{"formula": "SiO2 on Si(001) (model 3)", "case": "Si dangling bond (backed by three Si, a centre of the Pb family) with added Br near the interface, 0.9 Å into the Si from interface 1", "xc": "HSE", "remark": "one site in one model; the site was built around H, so may be tight; a lower structure may be missing; not checked against measurements", "binding energy of Br relative to a free Br atom (positive if bound), charge state 0 before and after binding [eV]": 3.13, "bromine binding energy referenced to the free atom for a Fermi level at the silicon valence band edge (positive when bound) [eV]": 3.13, "E_bind (isolated Br atom reference, EF = EV + Eg/2 of Si, > 0 if bound) [eV]": 3.13, "bromine binding energy referenced to the free atom for a Fermi level at the silicon conduction band edge (positive when bound) [eV]": 2.85}